Within r2SCAN+D3(BJ), a 2D sheet of HfZrSe2Te2 (#6) (1L) is found to have a formation enthalpy of -1.19 eV per atom. Within DFT (r2SCAN), MgTiN2 (#62) is found to have a formation enthalpy of -1.58 eV per atom. beta-Y2NCl3 (#12) was studied in DFT (PBEsol), where its formation enthalpy equals -2.24 eV per atom. Within revTPSS, Nb2WSi2 (#127) (remark: doubtful: it includes the strain energy of another functional's geometry) is found to have a formation enthalpy of -0.57 eV per atom. Within RPA@PBEsol, HfFeNi4 (#160) (remark: doubtful: it includes the strain energy of another functional's geometry) is found to have a formation enthalpy of -0.26 eV per atom. Within DFT (LDA), In2Ga5P3Sb4 (#160) is found to have a formation enthalpy of -0.18 eV per atom. Sc2FeAg (P4/mmm) was studied in PET-OMat-S (machine-learned potential), where its formation enthalpy equals -0.25 eV per atom. Within OFR2, Ca5NbO6 (#12) (remark: doubtful: it includes the strain energy of another functional's geometry) is found to have a formation enthalpy of -2.70 eV per atom. TaRhCu4 (#216) was studied in PET-OMAD-S (machine-learned potential), where its formation enthalpy equals -0.15 eV per atom. AuAlS2 (#166) was studied in DFT (PBEsol), where its formation enthalpy equals -0.75 eV per atom. Within SOGGA, Na5AuBrCl3 (#8) is found to have a formation enthalpy of -1.35 eV per atom. Within optPBE-vdW, V6Pd3NiAg2 (#12) is found to have a formation enthalpy of 0.04 eV per atom. Fe4Pt5 (#139) was studied in DFT (PBEsol), where its formation enthalpy equals -0.13 eV per atom. Within DFT (PBEsol), In2TaNbO8 (P2) is found to have a formation enthalpy of -2.40 eV per atom. Within r2SCAN+D3(BJ)-ATM, a sheet of Al3B5N5P3 (Cm) (1 layer) is found to have a formation enthalpy of -0.64 eV per atom. Within MACE-MPA-0 (machine-learned potential), Zr4N5 (#87) is found to have a formation enthalpy of -1.60 eV per atom. V2Te3 (#12) was studied in DFT (LDA) (remark: doubtful: it includes the strain energy of another functional's geometry), where its formation enthalpy equals -0.31 eV per atom. Within OFR2, Hf3Ti2NbCoSb2 (Amm2) is found to have a formation enthalpy of -0.42 eV per atom. Within N12, RhSbSe4 (#12) (remark: doubtful: it includes the strain energy of another functional's geometry) is found to have a formation enthalpy of -0.33 eV per atom. Within DFT (LDA), GaAlNSb (#9) (remark: doubtful: it includes the strain energy of another functional's geometry) is found to have a formation enthalpy of -0.40 eV per atom. Sr3PbO5 (#215) was studied in hybrid DFT (HSE06), where its formation enthalpy equals -2.07 eV per atom. VFe2Sn2Pb (#65) was studied in PET-OMat-S (machine-learned potential), where its formation enthalpy equals 0.12 eV per atom. Within SOGGA, KNa2Au3C6 (#12) is found to have a formation enthalpy of 0.39 eV per atom. Within hybrid DFT (HSE06), Hf6ZrTi2 (#191) (remark: doubtful: it includes the strain energy of another functional's geometry) is found to have a formation enthalpy of 0.08 eV per atom. Within DFT (PBEsol), MgLaSn (#129) is found to have a formation enthalpy of -0.61 eV per atom. Within hybrid DFT (HSE06), SrCd2Ge2 (I4/mmm) (remark: doubtful: it includes the strain energy of another functional's geometry) is found to have a formation enthalpy of -0.32 eV per atom. Within PET-OMat-S+D3(BJ) (machine-learned potential), Ga2TeSe2 (#1) is found to have a formation enthalpy of -0.47 eV per atom. CoPdNi2 (#187) was studied in DFT (PBEsol), where its formation enthalpy equals 0.07 eV per atom. Within hybrid DFT (HSE06), RbLiWO4 (I-4) is found to have a formation enthalpy of -2.26 eV per atom. Within SevenNet-l3i5 (machine-learned potential), Mg3LuSc2N3O3 (#12) is found to have a formation enthalpy of -2.24 eV per atom. Within r2SCAN-L, Ga4Se3S (Pmc21) (remark: doubtful: it includes the strain energy of another functional's geometry) is found to have a formation enthalpy of -0.68 eV per atom. Pt2AuCu5 (#139) was studied in r2SCAN-L (remark: doubtful: it includes the strain energy of another functional's geometry), where its formation enthalpy equals -0.10 eV per atom.